r2SCAN meta-GGA predicts that an O atom (bonded to 2 In and 1 Ga; 2.53 Å from the defect) at an O vacancy holding one H (charge -1; as H on metal; the missing O was bonded to 1 In and 2 Ga; nearest metals Ga at 1.6 Å, In at 2.1 Å, Ga at 2.5 Å, Zn at 3.4 Å and In at 3.5 Å) in reduced-density amorphous InGaZnO4 (ρ = 5.53 g cm⁻³) (remark: such values missed their lab check; a learned potential made the glass; metals trap two of the electrons, and in HSE06 such forms are almost never as stable as charge +1; includes a lasting rearrangement of the glass) has a ¹⁷O quadrupole coupling C_Q (eQV_zz/h) of 3.84 MHz and a quadrupolar asymmetry parameter η_Q of 0.43. HSE06 hybrid DFT gives an O atom (bonded to 2 Al at 1.79 to 1.92 Å and 1 Zr at 2.22 Å; 1.0 Å into the amorphous Al2O3 from the interface) in a stack of orthorhombic Hf0.5Zr0.5O2(100) slab supported on non-crystalline Al2O3 (remark: one small model of the interface; the alloy is an ordered stand-in) a net charge on O from ground-state IAO population analysis of -0.87 e. r2SCAN-D4//ωB97X-D3(BJ) predicts that the ligand-exchange pathway from BBr3 + SiH2Cl2 to BBr2Cl + SiH2BrCl in the gas phase (remark: not checked against measurements) has a Δ_rH(298 K) of -5.8 kJ mol⁻¹. PBE0-D3(BJ)/SMD//B3LYP-D4 gives the cleavage of the Si–Si bond in the Si cluster model Si(OH)3-SiH3 by HF in water (2 extra explicit H2O, [etchant] = 1 M, associative pathway) (remark: this method missed its lab check) a maximum Gibbs energy rise from the reactants or any minimum to a later transition state at 25 °C of 85.4 kJ mol⁻¹ and a log10(k_Eyring/s⁻¹) per bond at 25 °C with 1 mol/L etchant of -2.2. PBEsol + Landauer transport gives the B20 CoSi(001) / 4 atomic planes of bcc Ta(110) / B20 CoSi(001) junction (stack listed bottom to top, 5:12:5 surface unit cells, maximum strain 3.2%, twist between close-packed rows of successive crystals 8° then 8°) (remark: the same calculation in r2SCAN missed its lab check on sharp joins of pure metals; an idealized interface; sensitive to the cell, as the crystal has few channels; its magnetic state is unsure) a resistance–area product (RA) of 40.6 fΩ m², a mean electron reflectance of 74.7 % and a Landauer conductance divided by cross-sectional area of 0.01841 ×10¹⁵ S/m². r2SCAN+rVV10 on rev-vdW-DF2 geometries predicts that an ordered monolayer of the thiol C12H23F3S (R-SH → RS* + ½ H2, R = 12,12,12-trifluorododecyl) on Cu(111) (clean surface) (remark: this kind of calculation missed its lab check; without the metal adatoms that real thiolates bind) has an optimal packing density among 3.04, 3.64 and 4.55 (lowest energy per molecule) of 3.04 molecules/nm². r2SCAN+rVV10 predicts that the reaction H* + H* → H2(g) (recombinative desorption) at the two atoms of one dimer (Ge-H and Ge-H) on H-covered Si(001)-2×1, with its top layer of Ge (lateral cell area of 2.36 nm²) (remark: this method missed its lab check on barriers) has a reaction barrier of 2.28 eV and a reverse activation energy from the adsorbed products of 0.82 eV. rev-vdW-DF2 predicts that the Si-terminated tetragonal MoSi2(112) surface with one Si atom at 0.5 Å depth replaced by I (I shifts off the site during geometry optimization) (remark: this method missed its lab check on pure metals) has a ΔE for host + HI(g) → host with I replacing one Si + ½ H2(g) + Si(s) of -0.67 eV and a solute segregation energy (zero at the corresponding site 4.4 Å deep, negative where this site is more stable) of -4.26 eV. a collision-limit estimate on r2SCAN-D4//PBE0-D3(BJ) gives the gas-phase reaction RhCp(C4H6) → Rh(C4H6) + Cp (C4H6: butadiene) (remark: not checked against measurements) a log10 of the upper limit to the high-pressure-limit rate constant (s⁻¹) at 200 °C of -26.5, a log10 of the upper limit to the high-pressure-limit rate constant (s⁻¹) at 300 °C of -18.2 and a log10 of the upper limit to the high-pressure-limit rate constant (s⁻¹) at 400 °C of -12.4. PBEsol (partly with r2SCAN force constants) + T-matrix and Boltzmann transport gives K on C's site in C [Fd-3m] (charge +1, 2 unpaired electrons, no free-carrier scattering) (remark: the same calculation in r2SCAN missed its lab check on dopants that give free carriers; leaves out scattering by the defect's spin or reorientation; from a small supercell, whose images affect the defect strongly; rough, as it relaxed to another structure than r2SCAN's; that move may be an artifact of one k-point; rough, as its distortion may be an artifact of one k-point) a defect concentration at which κ_latt(300 K) is 10% below its defect-free value of 1.2e+18 cm⁻³ and a defect concentration at which κ_latt(300 K) is 50% below its defect-free value of 1.8e+19 cm⁻³. TASK on r2SCAN geometries predicts that β-Ga2O3 (C2/m) with Br on 5.56% of the O sites (3.2×10²¹ cm⁻³) (periodic array of neutral dopants, site beside 3 Ga (1 of them tetrahedral), at the undoped r2SCAN lattice, no spin-orbit coupling) (remark: the same calculation in HSE06 missed its lab check; forms that distort the whole host were lower; the mass is rough, as the band is strongly mixed) has an electron optical effective mass of 0.681 m0 and an unscreened free-carrier plasma energy of 2.53 eV. HISS gives iridium at the silicon position in 4H-silicon carbide [#186] (Si_h site, net magnetic moment 2 μB when the charge is -1 and 3 μB when it is -2) (remark: such values missed their lab check) a vertical emission energy for radiative capture of an electron by the defect in charge state -1 of 0.27 eV, a vertical optical ionization energy, electron to the conduction band, initial charge state -2 of 0.91 eV, a vertical transition energy for radiative hole capture, initial charge state -2 of 2.77 eV and a vertical optical transition energy for hole ionization at q = -1 of 3.41 eV.